Computed values

a (100)-oriented W2GeSi3 surface (P21/m, monoclinic) (9.1 Å thick film) was studied in r²SCAN+SOC, where its surface energy equals 2.33 J/m2.
Within MS-B86bl, a (010)-oriented Ag2HgGeSSe3 surface (Cm, monoclinic) (4.1 Å thick film) (remark: doubtful: it includes the strain energy of another functional's geometry) is found to have a surface energy of 0.18 J/m2.
a (10-10)-oriented Zr3Co2PdAl3 surface (P-62m, hexagonal) (12.0 Å thick film) was studied in vdW-DF-cx (remark: doubtful: it includes the strain energy of another functional's geometry), where its surface energy equals 2.54 J/m2.
a (11-20)-oriented HgSbAs surface (P3m1, trigonal) (4.0 Å thick film) was studied in HSE06 hybrid DFT (remark: doubtful: it includes the strain energy of another functional's geometry), where its surface energy equals 0.14 J/m2.
a (010)-oriented WMoGe4 surface (Cmmm, orthorhombic) (16.4 Å thick film) was studied in r²SCAN+SOC, where its surface energy equals 1.59 J/m2.
Within r²SCAN+rVV10, a (110) slab of Ba2CaWO6 (barium calcium tungsten oxide) (Fm-3m, cubic) (5.9 Å thick film) is found to have a surface energy of 1.20 J/m2.
Within PET-MAD-S 1.6 (machine-learned potential), a (110)-oriented Hg2STe surface (I-42d, tetragonal) (6.6 Å thick film) is found to have a surface energy of 0.22 J/m2.
The (100) surface of SrAuIn (Pnma) (11.5 Å film) was studied in HSE06 hybrid DFT (remark: doubtful: it includes the strain energy of another functional's geometry), where its surface energy equals 0.82 J/m2.
a (110)-oriented TiHfNbC3 surface (I4mm, tetragonal) (8.9 Å thick film) was studied in DFT (PBEsol), where its surface energy equals 1.71 J/m2.
a (100)-oriented ZrPS surface (P4/nmm, tetragonal) (8.9 Å thick film) was studied in r²SCAN+SOC, where its surface energy equals 1.17 J/m2.
Within r2SCAN meta-GGA, a (010)-oriented Al5PAsSb3 surface (Imm2, orthorhombic) (6.3 Å thick film) is found to have a surface energy of 0.76 J/m2.
a (11-20)-oriented Fe3Co2Ni2 surface (R3m, rhombohedral) (3.7 Å thick film) was studied in r2SCAN meta-GGA, where its surface energy equals 2.36 J/m2.